| Crystal | Case | Theory | Remark | Result |
|---|---|---|---|---|
| the reaction N2H4* → NH2NH* + H* on Ir(111) precovered with 1.2 (MeCp) per nm² | 1.61 nm² cell | harmonic transition-state theory on r2SCAN+rVV10//rev-vdW-DF2 | the same calculation in rev-vdW-DF2 missed its lab check on clean surfaces' barriers | log10 of the forward rate constant in s⁻¹ at 200 °C 6.2; log10 of the forward rate constant in s⁻¹ at 300 °C 7.2; log10 of the forward rate constant in s⁻¹ at 400 °C 7.9; base-10 logarithm of the per-site reverse rate constant in s⁻¹ at 300 °C and unit coverages 4.6 |
| SiCl2I* → SiClI* + Cl* on the Si-terminated tetragonal MoSi2(112) surface | - | harmonic transition-state theory on RPBE//rev-vdW-DF2 | the saddle has no imaginary mode on a rigid slab | log10 of the forward rate constant in s⁻¹ at 200 °C 7.9; log10 of the forward rate constant in s⁻¹ at 300 °C 8.7; log10 of the forward rate constant in s⁻¹ at 400 °C 9.3; base-10 logarithm of the per-site reverse rate constant in s⁻¹ at 300 °C and unit coverages 6.7 |
| surface decomposition of SiClI3* to SiClI2* + I* on the Si termination of NbSi2(10-12) | - | harmonic transition-state theory on rev-vdW-DF2 | this method missed its lab check on barriers; the surface itself rearranges | log10 of the forward rate constant in s⁻¹ at 200 °C 11.9; log10 of the forward rate constant in s⁻¹ at 300 °C 12.0; log10 of the forward rate constant in s⁻¹ at 400 °C 12.2; base-10 logarithm of the per-site reverse rate constant in s⁻¹ at 300 °C and unit coverages -2.5; log10 of the reactive uptake coefficient per gas-surface collision at T = 300 °C 0.0 |
| the reaction CHC* → C2* + H* on Co/Si-terminated CoSi(100) | - | harmonic transition-state theory on optB88-vdW//rev-vdW-DF2 | the same calculation in rev-vdW-DF2 missed its lab check on barriers | log10 of the forward rate constant in s⁻¹ at 200 °C 3.5; log10 of the forward rate constant in s⁻¹ at 300 °C 5.1; log10 of the forward rate constant in s⁻¹ at 400 °C 6.3; base-10 logarithm of the per-site reverse rate constant in s⁻¹ at 300 °C and unit coverages 9.8 |
| CH2CH* → CH2* + CH* on N/Ti-terminated TiN(100) | - | harmonic transition-state theory on RPBE//rev-vdW-DF2 | - | log10 of the forward rate constant in s⁻¹ at 200 °C -13.9; log10 of the forward rate constant in s⁻¹ at 300 °C -9.3; log10 of the forward rate constant in s⁻¹ at 400 °C -6.1; base-10 logarithm of the per-site reverse rate constant in s⁻¹ at 300 °C and unit coverages 10.4 |
| the reaction CH3C(CH)(CH2)NH2* → CH3C(C)(CH2)NH2* + H* on Mo/N-terminated β-Mo2N(001) | - | harmonic transition-state theory on r2SCAN+rVV10//rev-vdW-DF2 | the same calculation in rev-vdW-DF2 missed its lab check on barriers | log10 of the forward rate constant in s⁻¹ at 200 °C 10.5; log10 of the forward rate constant in s⁻¹ at 300 °C 11.0; log10 of the forward rate constant in s⁻¹ at 400 °C 11.3; base-10 logarithm of the per-site reverse rate constant in s⁻¹ at 300 °C and unit coverages 8.2 |
| CHOH* -> HCO* + H* on δ-Ni2Si(100) with Ni termination, in the b < a < c setting | - | harmonic transition-state theory on rev-vdW-DF2 | this method missed its lab check on barriers | log10 of the forward rate constant in s⁻¹ at 200 °C 9.5; log10 of the forward rate constant in s⁻¹ at 300 °C 10.2; log10 of the forward rate constant in s⁻¹ at 400 °C 10.6; base-10 logarithm of the per-site reverse rate constant in s⁻¹ at 300 °C and unit coverages 5.0 |
| decomposition of surface-bound SiH2F to surface-bound SiHF and hydrogen adatom on Rh(211) | - | harmonic transition-state theory on rev-vdW-DF2 | this method missed its lab check on barriers; a bond is so stretched that an adsorbate may be little more than its pieces | log10 of the forward rate constant in s⁻¹ at 200 °C 13.0; log10 of the forward rate constant in s⁻¹ at 300 °C 13.1; log10 of the forward rate constant in s⁻¹ at 400 °C 13.1 |